DFT results

GeTiTe3 (R-3)
functional: rMS-RPBEl
calculated band gap: 0.00 eV

(11-20)-oriented W2MoCrN4 surface (P-6m2), film 4.2 angstroms in thickness
functional: WC
work function: 3.98 eV